Computed values

Compound & Symmetry & System & Functional & Remark & Result \\
\hline
HfZrO4 & Pc & Si on Hf's site next to interstitial H, polar orthorhombic phase, Hf and Zr in alternate (001) planes, charge 0, spin 1/2, about C1 symmetry & PBEsol on HSE06 geometries & this charge is never the stable one & spin population summed over all H atoms 0.21 electrons; spin population summed over all Hf atoms 0.01 electrons; spin population summed over all O atoms 0.37 electrons; spin population summed over all Si atoms 0.36 electrons; spin population summed over all Zr atoms 0.04 electrons \\
zinc-blende indium(III) phosphide & F$\bar{4}$3m & $\mathrm{H_{i}}$–$\mathrm{V_{In}}$ center, charge -1, spin 1/2, about Cs symmetry & DFT-HSE06 & - & spin population summed over all H atoms 0.01 electrons; spin population summed over all In atoms 0.04 electrons; spin population summed over all P atoms 0.95 electrons \\
monoclinic hafnium dioxide & - & $\mathrm{H_{i}}$–$\mathrm{Ta_{Hf}}$ center, charge +1, spin 1/2, about C1 symmetry & PBEsol on HSE06 geometries & this charge is never the stable one & spin population summed over all H atoms 0.02 electrons; spin population summed over all Hf atoms 0.12 electrons; spin population summed over all O atoms 0.28 electrons; spin population summed over all Ta atoms 0.57 electrons \\
hexagonal lanthanum(III) oxide & P$\bar{3}$m1 & $\mathrm{H_{i}}$–$\mathrm{Hf_{La}}$ center, charge -1, spin 1/2, about Cs symmetry & DD-PBE0 on HSE06 geometries & a lower, rearranged state exists; the cell is far too small for this state & spin population summed over all H atoms 0.00 electrons; spin population summed over all Hf atoms 0.00 electrons; spin population summed over all La atoms 0.53 electrons; spin population summed over all O atoms 0.46 electrons \\
cubic MgO (magnesia) & Fm$\bar{3}$m & $\mathrm{H_{i}}$–$\mathrm{Ti_{Mg}}$ center, charge 0, spin 1/2, about Cs symmetry & DD-PBE0 on HSE06 geometries & - & spin population summed over all H atoms 0.01 electrons; spin population summed over all Mg atoms 0.01 electrons; spin population summed over all O atoms 0.08 electrons; spin population summed over all Ti atoms 0.90 electrons \\